Calculated properties

Crystal	System	Functional	Minimum V–S interatomic distance in charge state +1 [Å]	Vanadium displacement from the lattice site in the +1 charge state [Å]	Minimum V–S interatomic distance in charge state 0 [Å]	Vanadium displacement from the lattice site in the 0 charge state [Å]
cubic ZnS	vanadium substituting for Zn	r²SCAN	2.34	0.04	2.41	0.12